First-principles data

At the PBEsol level, Ta3NbBi4 (C2) shows an average DOS within approximately ±0.4 eV of the Fermi level of 0.345 states/eV per atom and a mixing energy relative to NbBi and TaBi in the I41md structure of -1.549 meV per atom.

At the LDA level, Hf3Zr2C5 (R-3m) shows an average DOS within approximately ±0.4 eV of the Fermi level of 0.158 states/eV per atom.

According to vdW-DF-cx, LaPd2As2 (Fmmm) has an average DOS within approximately ±0.4 eV of the Fermi level of 0.356 states/eV per atom.

At the PBE level, neutral V_Ge (next to 3 Ge and 1 Si) in Sn3SiGe4 (P3m1) (supercell of 32 atoms) shows an average DOS within approximately ±0.4 eV of the Fermi level of 0.256 states/eV per atom.

At the rSCAN level, a neutral Si vacancy in YRu2Si2 (I4/mmm) (25-atom cell) shows an average DOS within approximately ±0.4 eV of the Fermi level of 0.632 states/eV per atom.

According to PBE, Fe2CoRh (Fm-3m) has an average DOS within approximately ±0.4 eV of the Fermi level of 0.845 states/eV per atom, a spin polarisation of the electronic states near the Fermi level of -59.16 % and a maximum site-projected spin moment of 2.913 μ_B.

At the PBE level, EuAlGa3 (I4mm) (remark: doubtful) shows an average DOS within approximately ±0.4 eV of the Fermi level of 0.648 states/eV per atom and a spin polarisation of the electronic states near the Fermi level of 61.72 %.

According to LDA, rock-salt LaSe has an average DOS within approximately ±0.4 eV of the Fermi level of 0.532 states/eV per atom.

At the r2SCAN level, Cd substituting for In (site 3 of 5) in La3In8Pb (Pmmm) (6.25% Cd) (remark: doubtful) shows an average DOS within approximately ±0.4 eV of the Fermi level of 0.470 states/eV per atom.

According to PBE, Al substituting for Cd in PbCdTe2 (R-3m) (14.3% Al) has an average DOS within approximately ±0.4 eV of the Fermi level of 0.164 states/eV per atom.

According to PBEsol, O_C (next to 6 Ta) in TaNbCN (P3m1) (substituted fraction x = 1/8) has an average DOS within approximately ±0.4 eV of the Fermi level of 0.385 states/eV per atom.

According to PBE+rVV10L, As substituting for Se (site 4 of 4) in NbWSe4 (P-3m1) (1 in 24) has an average DOS within approximately ±0.4 eV of the Fermi level of 0.418 states/eV per atom.

At the PBE level, Ag substituting for Au in AuIn2 (Fm-3m) (12.5% Ag) shows an average DOS within approximately ±0.4 eV of the Fermi level of 0.352 states/eV per atom.

At the PBE level, Mo_Hf in HfN (F-43m) (substituted fraction x = 1/16) shows an average DOS within approximately ±0.4 eV of the Fermi level of 0.350 states/eV per atom.

According to r2SCAN+rVV10, Mn2P2As3BrCl2 (Cm) has an average DOS within approximately ±0.4 eV of the Fermi level of 0.149 states/eV per atom, a spin polarisation of the electronic states near the Fermi level of 33.28 % and a maximum site-projected spin moment of 4.223 μ_B.

At the LDA level, the (110) tetragonal CrB surface (thickness t = 5.1 Å) shows an average DOS within approximately ±0.4 eV of the Fermi level of 0.744 states/eV per atom.

According to r2SCAN, Zr2SiGe (Pmmm) has an average DOS within approximately ±0.4 eV of the Fermi level of 0.415 states/eV per atom.

At the PBEsol level, 3C-Ag shows an average DOS within approximately ±0.4 eV of the Fermi level of 0.278 states/eV per atom.

At the PBE+D3(BJ) level, I_Te (site 3 of 5) in Hf3Zr2S5Te5 (P3m1) (6.67% I-doped) shows an average DOS within approximately ±0.4 eV of the Fermi level of 0.282 states/eV per atom.

According to r2SCAN+D3(BJ)-ATM+SOC, TiP-type HfP has an average DOS within approximately ±0.4 eV of the Fermi level of 0.267 states/eV per atom.

According to PBEsol, neutral Rh_Y in B2 YRh (Pm-3m) (supercell of 32 atoms) has an average DOS within approximately ±0.4 eV of the Fermi level of 0.521 states/eV per atom.

At the SCAN level, Ta substituting for Sc in B2 ScAl (Pm-3m) (1 in 16) shows an average DOS within approximately ±0.4 eV of the Fermi level of 0.515 states/eV per atom.

At the PBEsol level, neutral Fe_Mn in MnFeNi (P3m1) (supercell of 27 atoms) (remark: doubtful: the cells may be in different spin or electronic states, so their differences needn't come from the stated change) shows an average DOS within approximately ±0.4 eV of the Fermi level of 1.387 states/eV per atom, a spin polarisation of the electronic states near the Fermi level of 0.84 %, a total spin moment ms of the cell of 2.388 μ_B and a maximum site-projected spin moment of 0.973 μ_B.

At the AM05 level, Ir2NbVO8 (Pmmm) shows an average DOS within approximately ±0.4 eV of the Fermi level of 0.439 states/eV per atom, a spin polarisation of the electronic states near the Fermi level of 25.58 % and a maximum site-projected spin moment of 0.791 μ_B.

According to r2SCAN, neutral V_Mg (site 3 of 4) in Mg7La (P4/mmm) (64-atom simulation cell, +2% equibiaxial strain parallel to (001)) has an average DOS within approximately ±0.4 eV of the Fermi level of 0.494 states/eV per atom.

At the PBE level, LaRh2B2C (I4/mmm) shows an average DOS within approximately ±0.4 eV of the Fermi level of 0.374 states/eV per atom.

At the PBEsol level, a neutral Au vacancy in Li3Au (Fm-3m) (32-atom cell) shows an average DOS within approximately ±0.4 eV of the Fermi level of 0.346 states/eV per atom.

According to PBEsol, As_Ge in Sr2Ni2SiGe (Pmm2) (substituted fraction x = 1/4) has an average DOS within approximately ±0.4 eV of the Fermi level of 0.776 states/eV per atom.

At the PBEsol level, ZrAl3 (C2/m) shows an average DOS within approximately ±0.4 eV of the Fermi level of 0.262 states/eV per atom.

At the PBEsol level, FeCo3PtNi3 (P-4m2) shows an average DOS within approximately ±0.4 eV of the Fermi level of 1.105 states/eV per atom, a spin polarisation of the electronic states near the Fermi level of -54.16 % and a maximum site-projected spin moment of 2.677 μ_B.

According to PBE+D3, Bi_Sn (next to 4 Ge) in Sn2GeSi (P3m1) (substituted fraction x = 1/16) has an average DOS within approximately ±0.4 eV of the Fermi level of 0.188 states/eV per atom.

At the PBEsol level, Cu_Ni in PtNiGe (Pmmn) (25% Cu-doped) shows an average DOS within approximately ±0.4 eV of the Fermi level of 0.431 states/eV per atom.